Calculated properties

According to r2SCAN+U, Sr2CoO2Cl2 (I4/mmm) has a stiffness matrix element C11 of 148 GPa, a stiffness matrix element C12 of 77.0 GPa, a stiffness matrix element C13 of 31.5 GPa, a stiffness matrix element C33 of 71.3 GPa, a stiffness matrix element C44 of 30.4 GPa and a stiffness matrix element C66 of 73.5 GPa.